DFT-r2SCAN run on monoclinic LiCa₂ReN₄ (P2₁/m) finished: E(VB) − E(VB−1) = 0.31 eV
r²SCAN+U shifted to the HSE06 gap run on CrSnO(BO3) (Pnma) finished: n_a(589 nm) = 2.10, refractive index n along [010] at λ = 589 nm = 2.30, n_c(589 nm) = 2.18
r²SCAN+rVV10 run on rhombohedral Na₃Tl₃MgCl₈ (R-3m) finished: electron band mass = 0.64 m0
DFT-r2SCAN run on monoclinic Sc₂Cr₃Ge₄ (P2₁/c) finished: formation energy per atom = -0.46 eV atom⁻¹
DFT-r2SCAN run on monoclinic Ni₆CuZn₂ (C2/m) finished: stiffness matrix element C46 = -3.9 GPa
DFT-r2SCAN run on KSc2F7 (Cmmm) finished: r2SCAN band gap before spin-orbit correction = 6.55 eV
DFT-r2SCAN run on VRh4Pt2 (C2/m) finished: mean imaginary dielectric constant ε₂ due to interband transitions at wavelengths of 800 to 2500 nm = 118
r²SCAN+U run on monoclinic KNa₂VF₆ (P2₁/c) finished: saturation magnetisation μ_0M_s = 0.16 T
r²SCAN+rVV10 run on orthorhombic Sr₂CaN (Immm) finished: average Bader volume per Sr atom = 29.9 Å3, average Bader volume per Ca atom = 45.5 Å3, average Bader volume per N atom = 23.5 Å3
DFT-r2SCAN run on tetragonal Fe₃Al (I4/mmm) finished: V/N = 12.1 Å3/atom
r²SCAN+rVV10 run on triclinic C₁₇H₁₈N₂S₂ (P-1) finished: hole effective mass at 9° from [10−1] = 3.1 m0, hole effective mass at 15° from [101] = 4.9 m0, hole effective mass at 9° from the normal to the ac plane = 9.4 m0
DFT-r2SCAN run on Zr5Ta (Cm) finished: interband imaginary permittivity ε″ at 3 eV = 17, interband imaginary permittivity ε″ at 5 eV = 11